Calculations on the etch step *NbF2 + *F → NbF3(g) (the Nb is an adatom, and takes F from the terrace) on Nb(110) with 3.3 F/nm² on the terrace (1.23 nm² cell) with rev-vdW-DF2//r²SCAN+rVV10 (remark: not checked against measurements) yield an activation barrier of 0.67 eV and a reverse barrier (from the adsorbed products) of 0.12 eV.

With HISS, we obtain for a substitutional chromium impurity at the gallium site in IGZO (InGaZnO4) (P2/m) (with its cations ordered, net spin 2 μB at charge +1 and 3 μB at charge 0) a mass-weighted displacement ΔQ between the charge states (+1/0) of 2.96 amu^½ Å and a largest displacement of an atom between the charge states (+1/0) of 0.21 Å.